Simulation summary

Compound; Space group; Case; Theory; Quadrupole coupling eQVzz/h of ⁶⁹Ga [MHz]; Field-gradient asymmetry η; Net spin on the atom (in its Voronoi cell) [electrons]; Net s spin on the atom (in its PAW sphere) [electrons]; Net p spin on the atom (in its PAW sphere) [electrons]
wurtzite GaN; P63mc; Mn on Ga's site next to Si on Ga's site, charge +1, spin 2, about Cs symmetry, nucleus: Ga with 4 N at 1.93 to 2.01 Å, 3.13 Å from the atom with the most spin, mean of 2 alike; HSE06 hybrid DFT; 14.3; 0.54; 0.003; 0.002; 0.002